Simulation summary

r2SCAN+rVV10 predicts that C₁₄H₁₂CdN₈S₂ in P-1 has a bulk over shear modulus of 3.04, a longitudinal sound speed of 3.66 km/s, a transverse sound speed of 1.75 km/s, a mean sound speed of 1.97 km/s, a Debye temperature of 261 K and a minimum lattice thermal conductivity of 0.79 W/(m K).

DFT-r2SCAN predicts that Ca₃Ag₂Zn₉ in Immm (remark: metallic, and in good metals electrons carry most of the heat) has a bulk over shear modulus of 2.01, a longitudinal sound speed of 4.27 km/s, a transverse sound speed of 2.34 km/s, a mean sound speed of 2.61 km/s, a Debye temperature of 293 K and a minimum lattice thermal conductivity of 0.71 W/(m K).

DFT-r2SCAN gives Y₂In₃Ge₃ in Pmmm (remark: metallic, and in good metals electrons carry most of the heat) a bulk over shear modulus of 2.76, a longitudinal sound speed of 3.86 km/s, a transverse sound speed of 1.91 km/s, a mean sound speed of 2.14 km/s, a Debye temperature of 227 K and a minimum lattice thermal conductivity of 0.54 W/(m K).

r2SCAN+rVV10 predicts that CsCu₂Sc₃Te₆ in C2/m has a bulk over shear modulus of 1.60, a longitudinal sound speed of 3.58 km/s, a transverse sound speed of 2.09 km/s, a mean sound speed of 2.32 km/s, a Debye temperature of 225 K and a minimum lattice thermal conductivity of 0.46 W/(m K).

r2SCAN+U predicts that CsMnF₄·2H₂O in C2/c has a bulk over shear modulus of 2.37, a longitudinal sound speed of 3.24 km/s, a transverse sound speed of 1.69 km/s, a mean sound speed of 1.89 km/s, a Debye temperature of 240 K and a minimum lattice thermal conductivity of 0.67 W/(m K).

DFT-r2SCAN gives Mg₂CoAuN in P4/mmm (remark: metallic, and in good metals electrons carry most of the heat) a bulk over shear modulus of 1.76, a longitudinal sound speed of 5.18 km/s, a transverse sound speed of 2.94 km/s, a mean sound speed of 3.27 km/s, a Debye temperature of 408 K and a minimum lattice thermal conductivity of 1.1 W/(m K).

DFT-r2SCAN gives LaCuHf2N4 in Cmcm a bulk over shear modulus of 1.70, a longitudinal sound speed of 6.01 km/s, a transverse sound speed of 3.45 km/s, a mean sound speed of 3.84 km/s, a Debye temperature of 490 K and a minimum lattice thermal conductivity of 1.3 W/(m K).

DFT-r2SCAN predicts that YNiZn₂ in Cmcm (remark: metallic, and in good metals electrons carry most of the heat) has a bulk over shear modulus of 2.89, a longitudinal sound speed of 4.39 km/s, a transverse sound speed of 2.13 km/s, a mean sound speed of 2.40 km/s, a Debye temperature of 279 K and a minimum lattice thermal conductivity of 0.74 W/(m K).

DFT-r2SCAN gives ScNiIr₂ in P4/mmm (remark: metallic, and in good metals electrons carry most of the heat) a bulk over shear modulus of 2.03, a longitudinal sound speed of 5.15 km/s, a transverse sound speed of 2.81 km/s, a mean sound speed of 3.14 km/s, a Debye temperature of 386 K and a minimum lattice thermal conductivity of 1.0 W/(m K).

r2SCAN+rVV10 gives BaMgSnSb2 in Cmc21 (remark: metallic, and in good metals electrons carry most of the heat) a bulk over shear modulus of 1.72, a longitudinal sound speed of 3.36 km/s, a transverse sound speed of 1.92 km/s, a mean sound speed of 2.14 km/s, a Debye temperature of 199 K and a minimum lattice thermal conductivity of 0.39 W/(m K).

DFT-r2SCAN predicts that Ba₃Sb₂O₇ in I4/mmm (remark: metallic, and in good metals electrons carry most of the heat) has a bulk over shear modulus of 2.02, a longitudinal sound speed of 5.39 km/s, a transverse sound speed of 2.94 km/s, a mean sound speed of 3.28 km/s, a Debye temperature of 384 K and a minimum lattice thermal conductivity of 0.97 W/(m K).

r2SCAN+U gives Sr6MnIn(BO3)6 in P-1 a bulk over shear modulus of 1.93, a longitudinal sound speed of 5.92 km/s, a transverse sound speed of 3.28 km/s, a mean sound speed of 3.65 km/s, a Debye temperature of 474 K and a minimum lattice thermal conductivity of 1.3 W/(m K).

DFT-r2SCAN predicts that La₂RhIr₃Ge₄ in P-4m2 (remark: metallic, and in good metals electrons carry most of the heat) has a bulk over shear modulus of 2.85, a longitudinal sound speed of 4.56 km/s, a transverse sound speed of 2.23 km/s, a mean sound speed of 2.50 km/s, a Debye temperature of 281 K and a minimum lattice thermal conductivity of 0.71 W/(m K).

DFT-r2SCAN gives La₅Zn₄Sn in P4/mmm (remark: metallic, and in good metals electrons carry most of the heat) a bulk over shear modulus of 2.01, a longitudinal sound speed of 3.56 km/s, a transverse sound speed of 1.95 km/s, a mean sound speed of 2.17 km/s, a Debye temperature of 215 K and a minimum lattice thermal conductivity of 0.46 W/(m K).

DFT-r2SCAN gives V₂Co₄Ni₃ in C2/m (remark: metallic, and in good metals electrons carry most of the heat) a bulk over shear modulus of 2.19, a longitudinal sound speed of 6.11 km/s, a transverse sound speed of 3.25 km/s, a mean sound speed of 3.64 km/s, a Debye temperature of 486 K and a minimum lattice thermal conductivity of 1.4 W/(m K).

DFT-r2SCAN gives Rh₃Pt₄Zn₂ in C2/m (remark: metallic, and in good metals electrons carry most of the heat) a bulk over shear modulus of 2.67, a longitudinal sound speed of 4.69 km/s, a transverse sound speed of 2.34 km/s, a mean sound speed of 2.63 km/s, a Debye temperature of 322 K and a minimum lattice thermal conductivity of 0.88 W/(m K).

DFT-r2SCAN predicts that LaPt₂Al₄Si in P4/nmm (remark: metallic, and in good metals electrons carry most of the heat) has a bulk over shear modulus of 2.01, a longitudinal sound speed of 5.19 km/s, a transverse sound speed of 2.84 km/s, a mean sound speed of 3.17 km/s, a Debye temperature of 356 K and a minimum lattice thermal conductivity of 0.86 W/(m K).

DFT-r2SCAN gives Y2Ni16Al in R3m (remark: metallic, and in good metals electrons carry most of the heat) a bulk over shear modulus of 2.08, a longitudinal sound speed of 5.90 km/s, a transverse sound speed of 3.19 km/s, a mean sound speed of 3.56 km/s, a Debye temperature of 459 K and a minimum lattice thermal conductivity of 1.3 W/(m K).

r2SCAN+U gives LiVO₂ in C2/m a bulk over shear modulus of 1.58, a longitudinal sound speed of 7.56 km/s, a transverse sound speed of 4.43 km/s, a mean sound speed of 4.91 km/s, a Debye temperature of 705 K and a minimum lattice thermal conductivity of 2.1 W/(m K).

DFT-r2SCAN predicts that Nb₆IrAu in Pm-3 (remark: metallic, and in good metals electrons carry most of the heat) has a bulk over shear modulus of 2.33, a longitudinal sound speed of 5.45 km/s, a transverse sound speed of 2.85 km/s, a mean sound speed of 3.19 km/s, a Debye temperature of 366 K and a minimum lattice thermal conductivity of 0.93 W/(m K).

DFT-r2SCAN gives Y2AuZn16 in R3m (remark: metallic, and in good metals electrons carry most of the heat) a bulk over shear modulus of 1.76, a longitudinal sound speed of 4.66 km/s, a transverse sound speed of 2.65 km/s, a mean sound speed of 2.95 km/s, a Debye temperature of 351 K and a minimum lattice thermal conductivity of 0.89 W/(m K).

r2SCAN+U predicts that ZnFeRhO₄ in Imma has a bulk over shear modulus of 3.12, a longitudinal sound speed of 6.61 km/s, a transverse sound speed of 3.13 km/s, a mean sound speed of 3.52 km/s, a Debye temperature of 474 K and a minimum lattice thermal conductivity of 1.5 W/(m K).

DFT-r2SCAN gives Sm₄Co₃Ga₁₆ in P4/mmm (remark: metallic, and in good metals electrons carry most of the heat) a bulk over shear modulus of 1.43, a longitudinal sound speed of 4.84 km/s, a transverse sound speed of 2.91 km/s, a mean sound speed of 3.22 km/s, a Debye temperature of 368 K and a minimum lattice thermal conductivity of 0.88 W/(m K).

DFT-r2SCAN gives NiRh₄Ge₂ in R-3m (remark: metallic, and in good metals electrons carry most of the heat) a bulk over shear modulus of 2.41, a longitudinal sound speed of 5.59 km/s, a transverse sound speed of 2.89 km/s, a mean sound speed of 3.23 km/s, a Debye temperature of 398 K and a minimum lattice thermal conductivity of 1.1 W/(m K).